Computed values

Calculations on the reaction Rh(acac)(CO)2* + H* → Rh(CO)2* + Hacac* on Rh(211) precovered with 11.2 H per nm² (1.78 nm² cell, Hacac: acetylacetone (enol), acac: acetylacetonate) with rev-vdW-DF2 (remark: the barrier may be too low, as DFT didn't follow the whole path; DFT didn't follow the whole path) yield a d(Rh–O) at the transition state for the bond being cleaved of 2.43 Å, a length of the forming O-H bond in the transition state of 1.38 Å, an imaginary frequency of the transition state (magnitude, rigid slab) of 784 cm-1, a q<sub>ads</sub>(TS), net Bader charge of -0.36 e and a ZPE correction to E<sub>a</sub>,fwd of -0.08 eV.